With vdW-DF-cx, we obtain for Al at the Ge position (next to 1 Ge and 3 Si) in ordered Ge1.5Si1.5C in P3m1, no. 156 (on 1 of 12 sublattice sites) a D(E) averaged from about 0.4 eV below to about 0.4 eV above E_F of 0.155 states/eV per atom. With BLYP, we obtain for Au substituting for Pt in PtCuAl2 in P4mm (1 in 8) a D(E) averaged from about 0.4 eV below to about 0.4 eV above E_F of 0.321 states/eV per atom. Calculations on a neutral vacancy on the N sublattice (next to 6 Mo) in NbMo3N4 in P-6m2, no. 187 (simulation box of 32 atoms) with DFT-PBEsol yield a D(E) averaged from about 0.4 eV below to about 0.4 eV above E_F of 0.355 states/eV per atom. Calculations on Hf substituting for Ge (next to 6 S) in GeSSe in P-3m1 (1 in 8) with PBE+D3(BJ) yield a D(E) averaged from about 0.4 eV below to about 0.4 eV above E_F of 0.238 states/eV per atom. Calculations on Fe4Co3Pd in Im-3m, no. 229 with DFT (LDA) (remark: doubtful) yield a D(E) averaged from about 0.4 eV below to about 0.4 eV above E_F of 1.015 states/eV per atom and a near-E_F spin polarization of -67.76 %. Calculations on famatinite Cu3SbS4 in I-42m, no. 121 with DFT-PBE yield a D(E) averaged from about 0.4 eV below to about 0.4 eV above E_F of 0.371 states/eV per atom. With DFT-r2SCAN, we obtain for YNbV5Sn6 in Cmm2, no. 35 a D(E) averaged from about 0.4 eV below to about 0.4 eV above E_F of 0.554 states/eV per atom and an E_mix (ref. YNb6Sn6 and YV6Sn6, both P6/mmm) of 10.46 meV atom⁻¹. Calculations on an atomically thin sheet of Ta3Se5S with DFT-PBE (remark: doubtful) yield a D(E) averaged from about 0.4 eV below to about 0.4 eV above E_F of 0.467 states/eV per atom. Calculations on Ta3WMo3 in R3m (under -2.25% of biaxial strain in the (0001) plane) with rev-vdW-DF2 yield a D(E) averaged from about 0.4 eV below to about 0.4 eV above E_F of 0.486 states/eV per atom. Calculations on neutral interstitial O in NaAg2 in Fd-3m, no. 227 (simulation box of 24 atoms) with DFT-PBE yield a D(E) averaged from about 0.4 eV below to about 0.4 eV above E_F of 0.277 states/eV per atom. Calculations on Pt substituting for Ni in B2 NiMn in Pm-3m (6.25% Pt) with DFT-PBEsol yield a D(E) averaged from about 0.4 eV below to about 0.4 eV above E_F of 0.791 states/eV per atom, a near-E_F spin polarization of -39.08 %, a total spin moment per cell of 68.84 Bohr magnetons and a maximum site-projected spin moment of 3.451 Bohr magnetons. With DFT (LDA), we obtain for Bi substituting for Ge in Si2CGe in P3m1 (1 in 9) a D(E) averaged from about 0.4 eV below to about 0.4 eV above E_F of 0.244 states/eV per atom.